r2SCAN+D4 run on CH3PCl3 in Cm finished: V/N = 21.0 Å^3/atom